## low-density amorphous structure of InGaZnO4 at 4.75 grams per cubic centimetre, Ga atom (bonded to 4 O at 1.83 to 1.89 Å), undefected host, quenched structure no. 8
r2SCAN with semicore states results
remark: such values missed their lab check; a learned potential made the glass
⁷¹Ga quadrupole coupling C_Q (eQV_zz/h): -19.3 MHz

## orthorhombic Ni2Si (space group Pnma)
r2SCAN + Boltzmann transport results
remark: this method missed its lab check
electron-phonon resistivity at 373 K along [100]: 22.3 μΩ-cm
b-axis phonon-limited resistivity at 373 K: 21.1 μΩ-cm
electrical resistivity due to phonon scattering at 373 K, current along c: 25.3 μΩ-cm
direction-averaged phonon-limited resistivity at 373 K: 22.7 μΩ-cm

## a-HfO2 (6.7 OH/nm²), reaction O-H* + Hf(OtBu)4 → O-Hf(OtBu)3* + tBuOH (Hf(OtBu)4 = tetrakis(tert-butoxo)hafnium) at a full inhibitor layer of butylphosphonic acid (bound by BuPO3H2 + OH* → PC4H10O3* + H2O; 3.3 per nm²), less one molecule per cell,, A = 1.19 nm², P = 10 Pa
transition-state theory on rev-vdW-DF2//r2SCAN+rVV10 results
remark: not checked against measurements; a surface atom is drawn up, over an unknown barrier; an unconfirmed saddle; one patch of a glass that a learned potential made; with estimated vibrations
log kb (base 10, backward reaction, s⁻¹) at 250 °C: 11.9
log10 of the probability of reaction per gas-surface collision at 250 °C: -9.0

## splitting of Al(C2H5)Br* into AlBr* and C2H5* on the Al3Ta(110) surface with aluminum as the outermost layer
rev-vdW-DF2 results
remark: this method puts whole depositions too far uphill; the surface itself rearranges
reaction energy E_rxn, non-interacting separate adsorbates: 0.60 eV